DFT results

When tetragonal ZnLaSn (space group P4/nmm) is calculated with PBEsol, the electrical resistivity at 300 K is 39.2 μΩ-cm.

When hexagonal SrMg₃Cd₂ (space group P6/mmm) is calculated with PBEsol, the electrical resistivity at 300 K is 15.7 μΩ-cm.

When Sc2HfAlN (space group P4/mmm) is calculated with PBEsol, the electrical resistivity at 300 K is 22.9 μΩ-cm.

When tetragonal CaZr₂Pd₂ (space group I4/mmm) is calculated with PBEsol, the electrical resistivity at 300 K is 25.6 μΩ-cm.

When tetragonal TiWCu (space group P4/nmm) (biaxial ε∥ = +3.6%, (110) plane) is calculated with PBEsol, the electrical resistivity at 300 K is 17.3 μΩ-cm.

When tetragonal Ir₂ZnGa (space group P4/mmm) (in the Ir₂ZnAl lattice) is calculated with r2SCAN, the electrical resistivity at 300 K is 2.9 μΩ-cm.

When rhombohedral Sr₂LaAl₉ (space group R3̄m) (in the Ca₂LaAl₉ lattice) is calculated with PBEsol, the electrical resistivity at 300 K is 29.9 μΩ-cm.

When monoclinic TaW₂N₃ (space group Cm) is calculated with r2SCAN, the electrical resistivity at 300 K is 41.2 μΩ-cm.

When cubic LiBa₂NbO₆ (space group Fm3̄m) is calculated with PBEsol (remark: doubtful: a missing or small moment may come from starting with too little spin, or none), the electrical resistivity at 300 K is 148.3 μΩ-cm.

We ran r2SCAN on monoclinic Mg₂Rh (space group C2/c) and found that its electrical resistivity at 300 K is 14.2 μΩ-cm.

We ran r2SCAN on Ti3Ta3Al2C4 (space group P-3m1) and found that its electrical resistivity at 300 K is 44.7 μΩ-cm.

We ran PBEsol on rhombohedral Zn₃Al (space group R3̄m) and found that its electrical resistivity at 300 K is 5.3 μΩ-cm.

We ran r2SCAN on tetragonal Mg₂Y₂Au₂AgZn (space group P4̄m2) and found that its electrical resistivity at 300 K is 28.4 μΩ-cm.

We ran r2SCAN on rhombohedral Zr₂PdN (space group R3m) and found that its electrical resistivity at 300 K is 67.8 μΩ-cm.

When orthorhombic RuNiCu₂Al₄ (space group Pmmm) is calculated with PBEsol, the electrical resistivity at 300 K is 12.6 μΩ-cm.

When tetragonal SiP (silicon phosphide) (space group I4mm) is calculated with r2SCAN, the electrical resistivity at 300 K is 4.7 μΩ-cm.

We ran r2SCAN on trigonal RhCuAl₄ (space group P3m1) and found that its electrical resistivity at 300 K is 7.3 μΩ-cm.

We ran PBEsol on tetragonal Zr₂MoAu (space group P4/mmm) and found that its electrical resistivity at 300 K is 26.1 μΩ-cm.

When hcp aluminum is calculated with PBEsol, the electrical resistivity at 300 K is 2.7 μΩ-cm. Experiment gives Al (Fm-3m) a resistivity of 2.7 μΩ cm.

We ran PBEsol on tetragonal IrPtSn₄ (space group P4/mmm) and found that its electrical resistivity at 300 K is 10.2 μΩ-cm.

When orthorhombic La₂PtAuZn₄ (space group Amm2) is calculated with r2SCAN, the electrical resistivity at 300 K is 48.0 μΩ-cm.

When cubic Ta₃W₅ (space group Im3̄m) is calculated with PBEsol, the electrical resistivity at 300 K is 3.7 μΩ-cm.

When hexagonal Ru₆Ge₂Si (space group P6̄) is calculated with PBEsol (remark: doubtful), the electrical resistivity at 300 K is 194.7 μΩ-cm.

When HfTi2Ru (space group P4/mmm) is calculated with r2SCAN, the electrical resistivity at 300 K is 30.2 μΩ-cm.